| Compound | Space group | experiment | Theory | Remark | Bulk elastic modulus [GPa] |
|---|---|---|---|---|---|
| ordered Mg0.25Cd0.5Zn0.25Se | P-42m | - | PET-OMAD-S (machine-learned potential) | - | 52 |
| LuTaGe4 | Amm2 | - | PBEsol | doubtful: it relaxed to a cell whose proportions differ from the given one's by over 8% | 111 |
| YRu | P63/mmc | - | HSE03 | - | 106 |
| BaP | C2/m | - | PET-OMAD-S (machine-learned potential) | - | 36 |
| MgZr3Au2NiAl2 | Amm2 | - | PBEsol | - | 133 |
| Mg2PtAl | P63/mmc | - | SevenNet-0 (machine-learned potential) | - | 96 |
| ZnSiO3 | Pm-3m | ZnSiO3 (ilmenite): bulk modulus 216 GPa (K' assumed 4, static compression XRD) | LDA | - | 269 |
| Ru3ZrSi2 | P-3m1 | - | PBEsol | - | 249 |
| Zr3InN | Pm-3m | - | MACE-MPA-0 (machine-learned potential) | - | 138 |
| Ta4Mo3 | P6/mmm | - | PET-OMat-S (machine-learned potential) | - | 209 |
| Mg3Sc2Fe | P4/mmm | - | HSE06 | - | 56 |
| LaPbSbO6 | P312 | - | PBEsol | - | 126 |
| LaTiIr2Ga | I-4m2 | - | HSE06 | - | 145 |
| BeInAlTe4 | I-4 | - | MACE-MPA-0 (machine-learned potential) | - | 36 |
| ordered In2Si1.5Ge0.5O7 | P1 | - | PBEsol | doubtful: the cell isn't fully relaxed | 140 |
| HfVB2 | Amm2 | - | PET-OMAD-S (machine-learned potential) | - | 208 |